Computed values

* monoclinic Sc2Rh3Ga2 (C2/m, #12): DFT (r2SCAN) avg. Bader charge (Sc) 1.60 e, avg. Bader charge (Rh) -1.16 e, avg. Bader charge (Ga) 0.14 e
* HfZrGa (Fmmm): DFT (r2SCAN) avg. Bader charge (Hf) 0.70 e, avg. Bader charge (Zr) 0.85 e, avg. Bader charge (Ga) -1.55 e
* monoclinic C11H14N2O6S (P21, #4): r²SCAN+rVV10 avg. Bader charge (C) 0.40 e, avg. Bader charge (H) 0.21 e, avg. Bader charge (O) -1.29 e, avg. Bader charge (N) -1.41 e, avg. Bader charge (S) 3.22 e
* triclinic BaPd(IO3)4 (P1, #1): DFT (r2SCAN) avg. Bader charge (Ba) 1.71 e, avg. Bader charge (Pd) 0.99 e, avg. Bader charge (I) 2.68 e, avg. Bader charge (O) -1.12 e
* orthorhombic AgAuZn (Imm2, #44): DFT (r2SCAN) avg. Bader charge (Ag) -0.01 e, avg. Bader charge (Au) -0.51 e, avg. Bader charge (Zn) 0.52 e
* orthorhombic TlClO4 (Pnma, #62): DFT (r2SCAN) avg. Bader charge (Tl) 0.91 e, avg. Bader charge (Cl) 3.29 e, avg. Bader charge (O) -1.05 e
* YNi2Sb (P63/mmc): DFT (r2SCAN) avg. Bader charge (Y) 1.69 e, avg. Bader charge (Ni) -0.63 e, avg. Bader charge (Sb) -0.43 e
* Ta2Cr3Al (R-3m): DFT (r2SCAN) avg. Bader charge (Ta) 0.52 e, avg. Bader charge (Cr) -0.75 e, avg. Bader charge (Al) 1.23 e
* trigonal SrPtSbO6 (P312, #149): DFT (r2SCAN) avg. Bader charge (Sr) 1.71 e, avg. Bader charge (Pt) 1.81 e, avg. Bader charge (Sb) 3.00 e, avg. Bader charge (O) -1.09 e
* triclinic CsHg2MnI8 (P-1, #2): r²SCAN+U+rVV10 avg. Bader charge (Cs) 0.85 e, avg. Bader charge (Hg) 0.45 e, avg. Bader charge (Mn) 1.20 e, avg. Bader charge (I) -0.37 e
* TiTa (P4/mmm): DFT (r2SCAN) avg. Bader charge (Ti) 0.71 e, avg. Bader charge (Ta) -0.71 e
* Zr3AgGa3 (C2/m): DFT (r2SCAN) avg. Bader charge (Zr) 1.37 e, avg. Bader charge (Ag) -0.88 e, avg. Bader charge (Ga) -1.08 e
* orthorhombic TiNbB3 (Cmcm, #63): DFT (r2SCAN) avg. Bader charge (Ti) 1.54 e, avg. Bader charge (Nb) 1.05 e, avg. Bader charge (B) -0.86 e
* Gd6OsO12 (R-3): DFT (r2SCAN) avg. Bader charge (Gd) 2.15 e, avg. Bader charge (Os) 2.57 e, avg. Bader charge (O) -1.29 e
* monoclinic Mg2Pd5Au2 (C2/m, #12): DFT (r2SCAN) avg. Bader charge (Mg) 1.62 e, avg. Bader charge (Pd) -0.38 e, avg. Bader charge (Au) -0.66 e
* orthorhombic Y5Rh2In4 (Pbam, #55): DFT (r2SCAN) avg. Bader charge (Y) 1.53 e, avg. Bader charge (Rh) -1.74 e, avg. Bader charge (In) -1.04 e
* Ba2Zn2Bi3 (Cmcm): r²SCAN+rVV10 avg. Bader charge (Ba) 1.22 e, avg. Bader charge (Zn) 0.02 e, avg. Bader charge (Bi) -0.83 e
* tetragonal Ru2HfIn (P4/mmm, #123): DFT (r2SCAN) avg. Bader charge (Ru) -1.05 e, avg. Bader charge (Hf) 1.63 e, avg. Bader charge (In) 0.47 e
* rhombohedral SrRhZn2 (R-3m, #166): DFT (r2SCAN) avg. Bader charge (Sr) 1.39 e, avg. Bader charge (Rh) -1.15 e, avg. Bader charge (Zn) -0.12 e
* trigonal La6Cu6O17 (P312, #149): DFT (r2SCAN) avg. Bader charge (La) 2.14 e, avg. Bader charge (Cu) 1.19 e, avg. Bader charge (O) -1.18 e
* triclinic Cu3V2F12·12H2O (P-1, #2): r²SCAN+U avg. Bader charge (Cu) 1.33 e, avg. Bader charge (V) 2.11 e, avg. Bader charge (O) -1.22 e, avg. Bader charge (H) 0.65 e, avg. Bader charge (F) -0.77 e
* orthorhombic BaCaF5 (Pmmm, #47): DFT (r2SCAN) avg. Bader charge (Ba) 1.74 e, avg. Bader charge (Ca) 1.71 e, avg. Bader charge (F) -0.69 e
* monoclinic KFe2I8 (C2/m, #12): r²SCAN+U+rVV10 avg. Bader charge (K) 0.84 e, avg. Bader charge (Fe) 1.11 e, avg. Bader charge (I) -0.38 e
* trigonal CrRh3Ga2 (P-3m1, #164): DFT (r2SCAN) avg. Bader charge (Cr) 0.97 e, avg. Bader charge (Rh) -0.71 e, avg. Bader charge (Ga) 0.58 e